Calculated properties

1. NiN2O6 (110) [No. 14]: r2SCAN+U+rVV10 ionisation energy 7.93 eV
2. BiP9 (011) [No. 14]: r²SCAN ionisation energy 5.55 eV
3. LiCa2ICl4 [P-1], (001) surface: r2SCAN+rVV10 ionisation energy 7.38 eV
4. La3NTe3 (100) [No. 62]: r2SCAN+rVV10 ionisation energy 5.09 eV
5. Cd2MgCs2Te4 (001) [No. 72]: r2SCAN+rVV10 ionisation energy 3.09 eV
6. BiPbO2Cl (010) [No. 63]: r²SCAN ionisation energy 6.49 eV
7. BiGeTaO6 (0001) [No. 149]: r²SCAN ionisation energy 5.45 eV
8. In4AsP3 [I-42m], (102) surface: r2SCAN+rVV10 ionisation energy 5.33 eV